Simulation summary

[OFR2] 9R-BaRuO3 [R-3m], Sn substituting for Ru (site 2 of 2), 1 in 6 (remark: doubtful: the average over energy may be far from the value at the Fermi level itself, and can even change the other way): mean density of states in a window of roughly ±0.4 eV centred on E_F = 0.583 states/eV per atom
[r2SCAN meta-GGA] Sr₃CoIrO₆ [#167], neutral Sr-on-Co antisite defect, 44 atoms/cell (remark: doubtful: the run may have ended in a false, metastable or unconverged electronic or spin state): mean density of states in a window of roughly ±0.4 eV centred on E_F = 0.376 states/eV per atom, spin polarisation of the electronic states near the Fermi level = -69.33 %, total magnetic moment per cell = 13 Bohr magnetons, highest spin magnetic moment among all atomic sites = 2.760 Bohr magnetons
[BEEF-vdW] Ca₂Pt₄CuGe₃ [#115], neutral vacancy on the Pt sublattice (site 2 of 3), 30 atoms/cell: mean density of states in a window of roughly ±0.4 eV centred on E_F = 0.449 states/eV per atom
[v2-sregTM] sudovikovite (platinum diselenide): mean density of states in a window of roughly ±0.4 eV centred on E_F = 0.237 states/eV per atom
[r2SCAN meta-GGA] RuCu₈ [#12]: mean density of states in a window of roughly ±0.4 eV centred on E_F = 0.660 states/eV per atom
[HLE17] Zr₅NbCN₅ [#123]: mean density of states in a window of roughly ±0.4 eV centred on E_F = 0.320 states/eV per atom
[DFT (PBEsol)] HfTaFe₄ [#164], neutral Ta-on-Fe antisite defect (site 3 of 3), 36 atoms/cell (remark: doubtful): mean density of states in a window of roughly ±0.4 eV centred on E_F = 1.198 states/eV per atom, spin polarisation of the electronic states near the Fermi level = -9.45 %, total magnetic moment per cell = 18.24 Bohr magnetons, highest spin magnetic moment among all atomic sites = 1.245 Bohr magnetons
[DFT (PBEsol)] β-Ti3Au [Pm-3n], Zr substituting for Au, 12.5% Zr: mean density of states in a window of roughly ±0.4 eV centred on E_F = 1.199 states/eV per atom
[HSE06 hybrid DFT] ZrV₆MnFe [#8]: mean density of states in a window of roughly ±0.4 eV centred on E_F = 0.654 states/eV per atom
[GFN1-xTB (tight binding)] Si₃CGe₂ [#156], As dopant on a Ge site (site 1 of 2), 1-in-8 replacement: mean density of states in a window of roughly ±0.4 eV centred on E_F = 0.134 states/eV per atom
[DFT (PBEsol)] CoPdNi₂ [#123], Mn dopant on a Co site, 1-in-8 replacement: mean density of states in a window of roughly ±0.4 eV centred on E_F = 1.227 states/eV per atom, spin polarisation of the electronic states near the Fermi level = -49.00 %, total magnetic moment per cell = 27.63 Bohr magnetons, highest spin magnetic moment among all atomic sites = 3.025 Bohr magnetons
[DFT-LDA] Pt4Ni2GeSi2 [Pm], In substituting for Si (site 2 of 2), 1 in 8: mean density of states in a window of roughly ±0.4 eV centred on E_F = 0.330 states/eV per atom
[r2SCAN meta-GGA] HfZr₅Fe₈In₂ [#12]: mean density of states in a window of roughly ±0.4 eV centred on E_F = 0.845 states/eV per atom, enthalpy of mixing ΔH_mix from the R3̄m end members Hf₃Fe₄In and Zr₃Fe₄In = -4.649 meV/atom
[r2SCAN meta-GGA] LaScNi₂Ga₂ [#164]: mean density of states in a window of roughly ±0.4 eV centred on E_F = 0.759 states/eV per atom
[SOGGA11] RuRh₂Ga₃ [#164], neutral vacancy on the Ru sublattice, 36 atoms/cell: mean density of states in a window of roughly ±0.4 eV centred on E_F = 0.283 states/eV per atom
[r²SCAN+D3(BJ)] Pt₅Se₇Te₃ [#156]: mean density of states in a window of roughly ±0.4 eV centred on E_F = 0.298 states/eV per atom